Calculated properties

- Cu3Al in P63/mmc, neutral interstitial hydrogen, 24-atom simulation cell: LDA near-Fermi-level density of states (DOS, window half-width ≈ 0.4 eV) 0.284 states/eV per atom
- TaMo7 in P4/mmm, neutral molybdenum vacancy (site 1 of 4), 32-atom simulation cell: GGA-PBEsol near-Fermi-level density of states (DOS, window half-width ≈ 0.4 eV) 0.640 states/eV per atom
- Sr2PtIn6 in P-3m1: PET-OMat-S (machine-learned potential) E_form -0.45 eV/atom
- Ag9In5 in P3m1, substitutional cadmium on the indium site (site 4 of 5), x_Cd = 20%: r²SCAN cell length a 3.019 Å, unit cell dimension c 35.44 Å, doped-site bond distance d_avg, averaged over the 6 nearest neighbours 3.019 Å, ΔV_atom/V_atom -1.361 %
- Nb2Al3 in C2/m, (100)-oriented surface, film thickness 6.9 Å: LDA near-Fermi-level density of states (DOS, window half-width ≈ 0.2 eV) 0.519 states/eV per atom
- Mo4As3P in Pm, neutral P vacancy, 32-atom cell: HSE12s near-Fermi-level density of states (DOS, window half-width ≈ 0.4 eV) 0.466 states/eV per atom
- Hf2TiTaS2Te5Se in Pm: mBEEF (remark: doubtful: it includes the strain energy of another functional's geometry) E_form -0.92 eV/atom
- CdI2-type ZrTe2, substitutional rhenium on the zirconium site, substitution level 1/9: rVV10 cell length a 3.956 Å, unit cell dimension c 6.783 Å, doped-site bond distance d_avg, averaged over the 6 nearest neighbours 2.826 Å, ΔV_atom/V_atom -2.240 %
- Li4ZrTiO6 in C2: vdW-DF-cx E_form -2.98 eV/atom
- TaTi2Si3 in P2/m, (100) surface, 8.4 Å film: r2SCAN+SOC E_vac − E_F 3.59 eV
- Nb8Sn in I4/mmm: LDA near-Fermi-level density of states (DOS, window half-width ≈ 0.4 eV) 1.075 states/eV per atom
- orthorhombic BiF3, (100)-oriented surface, film thickness 9.8 Å: HSE06 CBM depth below vacuum 2.55 eV
- CaTiSb2 in R3m, (11-20) surface, 6.0 Å film: HSE06 (remark: doubtful: this k-mesh is coarse for a metal) ionization potential (IP) 3.63 eV
- NbPd5Zn in P4/mmm, neutral zinc vacancy, 28-atom simulation cell: r2SCAN+rVV10 near-Fermi-level density of states (DOS, window half-width ≈ 0.4 eV) 0.418 states/eV per atom
- Ba2Sr2SeTe3 in Cmmm: r²SCAN bulk modulus B 34 GPa
- Li2CuAsS4 in I-42m: B1WC calculated maximum bandgap in the neighbourhood of the Fermi energy 2.028 eV, calculated energy separation between the highest filled and lowest empty states 2.028 eV
- InP in P42/mnm, (100) surface, 7.2 Å film: LDA ionization potential (IP) 5.44 eV; vs experiment: InP (F-43m): ionisation energy 5.65 eV ((100) face, cleaned and annealed surface, UV photoemission)
- IrRh2Al8 in P1, neutral aluminum vacancy (site 6 of 8), 33-atom supercell, referenced to the pure elements: HSE06 (remark: doubtful: it includes the strain energy of another functional's geometry) E_f 1.35 eV
- Rb2ThAg2Se4 in C2/m, neutral silver vacancy, 27-atom simulation cell: HLE16 calculated maximum bandgap in the neighbourhood of the Fermi energy 1.348 eV, calculated energy separation between the highest filled and lowest empty states 0.000 eV
- Mo3VS6Se2 in P3m1, neutral vanadium-on-sulfur antisite (site 6 of 6), 36-atom simulation cell: rVV10 near-Fermi-level density of states (DOS, window half-width ≈ 0.4 eV) 0.348 states/eV per atom, spin polarization ratio near the Fermi energy -8.27 %, net spin magnetisation per cell 6.208 μB, largest local magnetic moment (spin contribution) 2.526 μB
- ScRh2Si in I4/mmm, neutral scandium vacancy, 32-atom supercell, referenced to the pure elements: GGA-PBEsol E_f 2.86 eV
- IrZnIn2 in P63/mmc, (11-20)-oriented surface, film thickness 11.1 Å: HSE12 (remark: doubtful: it includes the strain energy of another functional's geometry) surface formation energy 1.14 J/m2
- La3NOS2 in C2/m: MACE-MPA-0 (machine-learned potential) (remark: without LO-TO splitting) highest optical phonon frequency at Γ 504 1/cm
- Sc2HfIr3 in P4/mmm, (110) surface, 6.6 Å film: PET-MAD-S 1.6 (machine-learned potential) surface formation energy 2.05 J/m2
- YMn2Ge2 in I4/mmm, neutral Y-on-Mn antisite, 25-atom cell: HISS near-Fermi-level density of states (DOS, window half-width ≈ 0.4 eV) 0.232 states/eV per atom, spin polarization ratio near the Fermi energy -23.87 %, net spin magnetisation per cell 35.02 μB, largest local magnetic moment (spin contribution) 4.151 μB
- AuBi2Sb in R-3m, (10-10)-oriented surface, film thickness 6.2 Å: r²SCAN near-Fermi-level density of states (DOS, window half-width ≈ 0.2 eV) 0.320 states/eV per atom
- ScAlO3 in P21/m: GGA-PBEsol electron effective mass m* 2.75 mₑ
- SnTi2Se6 in P-31m: rev-vdW-DF2 V/N 23.3 Å^3/atom
- Hf3Zr2C2N3 in C2/m: SCAN+rVV10 near-Fermi-level density of states (DOS, window half-width ≈ 0.4 eV) 0.215 states/eV per atom
- Ti2Al in Pnma, (100) surface, 10.2 Å film: r2SCAN+D3(BJ) near-Fermi-level density of states (DOS, window half-width ≈ 0.2 eV) 0.966 states/eV per atom
- Nb3Pd2 in I4/mmm, (101)-oriented surface, film thickness 11.0 Å: MS-B86bl (remark: doubtful: it includes the strain energy of another functional's geometry) surface formation energy 2.40 J/m2
- MgLa2MnO6 in R-3, substitutional copper on the magnesium site, substitution level 1/4: TPSSh calculated maximum bandgap in the neighbourhood of the Fermi energy 0.850 eV, calculated energy separation between the highest filled and lowest empty states 0.000 eV, net spin magnetisation per cell 13 μB, largest local magnetic moment (spin contribution) 2.769 μB